According to DFT (r2SCAN), WRhPd intermetallic (Cmcm, orthorhombic) (remark: metallic, and in good metals electrons carry most of the heat) has a bulk-to-shear modulus ratio of 2.44, a speed of sound (longitudinal) of 5.40 km/s, a transverse sound velocity of 2.78 km/s, an average sound speed v_avg of 3.11 km/s, a T_Debye of 380 K and a minimum lattice thermal conductivity κ_min of 1.0 W m⁻¹ K⁻¹.
According to DFT (r2SCAN), CuZn2SeO6 (C2/c, monoclinic) has a bulk-to-shear modulus ratio of 2.98, a speed of sound (longitudinal) of 6.30 km/s, a transverse sound velocity of 3.03 km/s, an average sound speed v_avg of 3.41 km/s, a T_Debye of 462 K and a minimum lattice thermal conductivity κ_min of 1.4 W m⁻¹ K⁻¹.
According to DFT (r2SCAN), monoclinic Ba2MgSi2O7 has a bulk-to-shear modulus ratio of 2.22, a speed of sound (longitudinal) of 5.50 km/s, a transverse sound velocity of 2.92 km/s, an average sound speed v_avg of 3.26 km/s, a T_Debye of 395 K and a minimum lattice thermal conductivity κ_min of 1.0 W m⁻¹ K⁻¹.
According to DFT (r2SCAN), AgSn(SO4)2 (R-3, rhombohedral) has a bulk-to-shear modulus ratio of 2.30, a speed of sound (longitudinal) of 3.96 km/s, a transverse sound velocity of 2.07 km/s, an average sound speed v_avg of 2.32 km/s, a T_Debye of 297 K and a minimum lattice thermal conductivity κ_min of 0.83 W m⁻¹ K⁻¹.
At the DFT (r2SCAN) level, NbWMo3 intermetallic (C2/m, monoclinic) (remark: metallic, and in good metals electrons carry most of the heat) shows a bulk-to-shear modulus ratio of 2.22, a speed of sound (longitudinal) of 5.98 km/s, a transverse sound velocity of 3.17 km/s, an average sound speed v_avg of 3.55 km/s, a T_Debye of 418 K and a minimum lattice thermal conductivity κ_min of 1.1 W m⁻¹ K⁻¹.
At the DFT (r2SCAN) level, manganoquadratite (AgMnAsS3) shows a bulk-to-shear modulus ratio of 2.81, a speed of sound (longitudinal) of 3.92 km/s, a transverse sound velocity of 1.93 km/s, an average sound speed v_avg of 2.16 km/s, a T_Debye of 238 K and a minimum lattice thermal conductivity κ_min of 0.59 W m⁻¹ K⁻¹.
According to r2SCAN+U, Ba2YMn3O7 (barium yttrium manganese oxide) (Pmmm, orthorhombic) (remark: metallic, and in good metals electrons carry most of the heat) has a bulk-to-shear modulus ratio of 1.74, a speed of sound (longitudinal) of 6.04 km/s, a transverse sound velocity of 3.44 km/s, an average sound speed v_avg of 3.83 km/s, a T_Debye of 474 K and a minimum lattice thermal conductivity κ_min of 1.2 W m⁻¹ K⁻¹.
At the DFT (r2SCAN) level, NiRh4 intermetallic (R-3m, rhombohedral) (remark: metallic, and in good metals electrons carry most of the heat) shows a bulk-to-shear modulus ratio of 1.79, a speed of sound (longitudinal) of 6.23 km/s, a transverse sound velocity of 3.52 km/s, an average sound speed v_avg of 3.92 km/s, a T_Debye of 493 K and a minimum lattice thermal conductivity κ_min of 1.3 W m⁻¹ K⁻¹.